crystal & space group & case & experimental value & theory & remark & result \\
\hline
Fe$_{4}$Co intermetallic & C2/m, no. 12 & (1 0 0) slab, 10.5 Å film & - & PET-OMat-S (machine-learned potential) & - & surface energy σ 2.58 J/m^2 \\
Ca9Sn2GeO3 & P-3m1 & - & - & SevenNet-l3i5 (machine-learned potential) & - & mean atomic volume 22.3 Å^3/atom \\
wurtzite AlSb(10$\bar{1}$0) slab & P6$_{3}$mc, no. 186 & 11.3 Å film & AlSb (F-43m): ionisation energy 5.2 eV & PBE0@PBE & - & VBM depth below vacuum 5.52 eV \\
NbSTe & R3m & sheet, 1 layer & - & PBE+D3(BJ) & - & average nearest-neighbor distance 2.577 Å; geometric thickness (center to center of the outermost atoms) 3.380 Å; lattice parameter a 3.483 Å \\
WMo$_{2}$Si$_{6}$ (tungsten molybdenum silicide) & C222, no. 21 & (0 0 1) slab, 13.2 Å film & - & DFT (PBEsol) & - & average nearest-neighbor distance 2.506 Å; distance between the top and bottom atomic planes of the slab 11.04 Å; shortest nearest-neighbor distance 2.430 Å \\
Al2AsSb & R3m & - & - & DFT (PBE) & - & single-crystal elastic constant C13 28.83 GPa; single-crystal elastic constant C33 115.4 GPa; single-crystal elastic constant C44 29.50 GPa; Poisson's ratio (Voigt–Reuss–Hill average) 0.254; Vickers hardness (empirical model) 5.020 GPa; longitudinal wave velocity of the polycrystalline aggregate 5.091 km/s \\
AuS (gold sulfide) & - & (10$\bar{1}$0) slab, about 10 Å thick, with Te for the outermost S & - & revPBE & - & work function Φ 4.93 eV \\
NaLiC$_{2}$ (sodium lithium carbide) & C2, no. 5 & neutral vacancy on the carbon sublattice (site 3 of 3), 24-atom cell, from the pure elements & - & RPBE & doubtful: it includes the strain energy of another functional's geometry & formation energy E$_{f}$ 3.16 eV \\
MgCdS$_{2}$ (magnesium cadmium sulfide) & P3m1, no. 156 & - & - & HSE06@PBE & - & computed VBM–CBM gap 2.92 eV \\
CaF2-type CoSi$_{2}$(1 1 1) slab & - & 9.2 Å film & CoSi2 (Fm-3m): work function 4.4 eV (approximate mid-value of reported values) & DFT (PBE) & - & work function Φ 5.21 eV \\
beta-AlGaO$_{3}$(1 0 0) slab & - & 20.9 Å film & - & DFT (PBE) & - & average nearest-neighbor distance 1.847 Å; distance between the top and bottom atomic planes of the slab 19.99 Å; shortest nearest-neighbor distance 1.778 Å \\
Pt$_{4}$SeS$_{3}$Te$_{4}$ & - & 2D sheet & - & DFT (PBEsol) & doubtful & electron affinity χ 5.16 eV \\
Ga$_{2}$Al$_{2}$As$_{3}$Sb & R3m, no. 160 & - & - & DFT (PBEsol) & - & wavenumber of the lowest-lying optical phonon at the Brillouin zone centre (negative if imaginary) 41.78 cm^-1 \\
Ga2NP & P3m1 & (11-20) surface, 7.1 Å film & - & DFT (PBEsol) & doubtful: it includes the strain energy of another functional's geometry & surface energy σ 0.58 J/m^2 \\
B$_{2}$NP(11$\bar{2}$0) slab & R3m, no. 160 & 8.7 Å film & - & r2SCAN meta-GGA & - & electron affinity χ 4.46 eV \\
SnSiO4 & P21/c & - & - & MACE-MPA-0 (machine-learned potential) & - & mean atomic volume 10.1 Å^3/atom \\
Cu$_{3}$Al$_{2}$ intermetallic & C2/m, no. 12 & (1 0 0) slab, 3.5 Å film & - & DFT (PBE) & - & work function Φ 4.25 eV \\
Be$_{2}$SeS & P$\bar{4}$m2, no. 115 & - & - & BLYP & - & largest normal-mode wavenumber at the simulation cell's Brillouin-zone center 615.7 cm^-1; energy relative to the composition-weighted average of BeSe and BeS in their F$\bar{4}$3m forms 17.66 meV/atom \\
Ni3Sn-type Mg$_{3}$Cd & - & - & formation enthalpy -22.6 kJ/mol for Mg3Cd (298 K) & MACE-MPA-0 (machine-learned potential) & - & formation enthalpy -0.07 eV/atom \\
Al$_{5}$PAs$_{4}$ & Imm2, no. 44 & - & - & DFT (PBEsol) & - & harmonic mean of the directional hole effective masses 0.412 m₀; polycrystalline shear modulus in the Voigt-Reuss-Hill approximation 40.48 GPa; Hill Young's modulus E$_{H}$ 102.9 GPa; Poisson's ratio (Voigt–Reuss–Hill average) 0.271; Vickers hardness (empirical model) 6.113 GPa \\
TaNbV$_{2}$O$_{10}$ (tantalum niobium vanadium oxide) & Pm, no. 6 & neutral vacancy on the vanadium sublattice (8-fold site), 28-atom cell & - & LDA+U & doubtful: the moment doesn't fit the electron count, so bands are partly filled on this k-mesh & net spin magnetic moment per cell 1.863 μB; largest atomic spin magnetic moment 0.552 μB \\
ZnCdAl$_{4}$O$_{8}$ (zinc cadmium aluminum oxide) & F$\bar{4}$3m, no. 216 & - & - & DFT (PBEsol) & - & mean atomic volume 10.1 Å^3/atom \\
MgZn2Te3 & Imm2 & (100) surface, 4.4 Å film & - & WC & - & VBM depth below vacuum 5.59 eV \\
CoNiAl$_{2}$ intermetallic & P4/mmm, no. 123 & - & - & DFT (PBEsol) & doubtful & avg. Fermi velocity v$_{F}$ 3.531 10⁵ m/s \\